Crystal & Case & Theory & Remark & a_iso(²⁷Al) [MHz] & b(²⁷Al) = (A∥ − A_iso)/2 [MHz] \\
\hline
wurtzite AlN & O_i, charge -1, spin 1/2, about Cs symmetry, nucleus: Al with 4 N at 1.91 to 1.96 Å and 1 O at 1.95 Å, 1.91 Å from the atom with the most spin, mean of 2 alike & r²SCAN on HSE06 geometries & this charge is never the stable one; the isotropic part lacks core polarization & -9.66 & 2.16 \\